IrNi₂Pd (R3̄m, #166) | r²SCAN | bandgap calculated with spin–orbit coupling (SOC) 0.00 eV
MgSb2 (Immm) | HSE | bandgap calculated with spin–orbit coupling (SOC) 0.00 eV
Zr2Rh2Au (P4/mbm) | r²SCAN | bandgap calculated with spin–orbit coupling (SOC) 0.00 eV
Ba2AuSb (P4/mmm) | HSE | bandgap calculated with spin–orbit coupling (SOC) 0.00 eV
Pt₂TiZn₂ (C2/m, #12) | r²SCAN | bandgap calculated with spin–orbit coupling (SOC) 0.00 eV
Hf2Co2Al (Immm) | r²SCAN | bandgap calculated with spin–orbit coupling (SOC) 0.00 eV
Ca₄GaSb (P4/mmm, #123) | r²SCAN | bandgap calculated with spin–orbit coupling (SOC) 0.00 eV
LaTa2N4 (Cmcm) | r²SCAN | bandgap calculated with spin–orbit coupling (SOC) 0.00 eV
Hf2TiAu (P4/mmm) | r²SCAN | bandgap calculated with spin–orbit coupling (SOC) 0.00 eV
ordered Ga₀.₅Al₀.₅Bi (I4̄2d, #122) | HSE | bandgap calculated with spin–orbit coupling (SOC) 0.00 eV
Pt13Cu3 (Amm2) | r²SCAN | bandgap calculated with spin–orbit coupling (SOC) 0.00 eV
AcAu₂NaP₂ (P3̄m1, #164) | HSE | bandgap calculated with spin–orbit coupling (SOC) 0.00 eV
Au₂BiCa₃ (P3̄m1, #164) | r²SCAN | bandgap calculated with spin–orbit coupling (SOC) 0.00 eV
BaMgPt2Ga2 (P-3m1) | r²SCAN | bandgap calculated with spin–orbit coupling (SOC) 0.00 eV
PtRuTiZn (F4̄3m, #216) | r²SCAN | bandgap calculated with spin–orbit coupling (SOC) 0.00 eV
Pb₃S₈Sn₄ (C2/m, #12) | r2SCAN+rVV10 | bandgap calculated with spin–orbit coupling (SOC) 0.00 eV
Nb₂PtTi₃ (Cmmm, #65) | r²SCAN | bandgap calculated with spin–orbit coupling (SOC) 0.00 eV
Au₂MnPt (P4/mmm, #123) | r²SCAN | bandgap calculated with spin–orbit coupling (SOC) 0.00 eV
Hf₃MnSn₂Zr₃ (P6̄2m, #189) | r²SCAN | bandgap calculated with spin–orbit coupling (SOC) 0.00 eV
Au4InAl (P21/m) | r²SCAN | bandgap calculated with spin–orbit coupling (SOC) 0.00 eV
Au₄CaSi (Cmcm, #63) | r²SCAN | bandgap calculated with spin–orbit coupling (SOC) 0.00 eV
Ag₂CaSn₂ (I4/mmm, #139) | r²SCAN | bandgap calculated with spin–orbit coupling (SOC) 0.00 eV
N₈TaY₃Zr₃ (R3̄m, #166) | HSE | bandgap calculated with spin–orbit coupling (SOC) 0.00 eV
CNbSe₂Ta (P3m1, #156) | HSE | bandgap calculated with spin–orbit coupling (SOC) 0.00 eV
BaAu3Si (R3m) | r²SCAN | bandgap calculated with spin–orbit coupling (SOC) 0.00 eV
Bi₂HgSn (Pmmn, #59) | HSE | bandgap calculated with spin–orbit coupling (SOC) 0.00 eV
Y4SbPSe2 (P2/m) | r2SCAN+rVV10 | bandgap calculated with spin–orbit coupling (SOC) 0.00 eV
KPo₂Tl (I4/mcm, #140) | HSE | bandgap calculated with spin–orbit coupling (SOC) 0.00 eV
Ta4W3Mn (P4/mmm) | r²SCAN | bandgap calculated with spin–orbit coupling (SOC) 0.00 eV
PtTeY₃ (P2₁/m, #11) | r2SCAN+rVV10 | bandgap calculated with spin–orbit coupling (SOC) 0.00 eV
IrSrZn₃ (C2/m, #12) | r²SCAN | bandgap calculated with spin–orbit coupling (SOC) 0.00 eV
HfScZr₂ (R3m, #160) | r²SCAN | bandgap calculated with spin–orbit coupling (SOC) 0.00 eV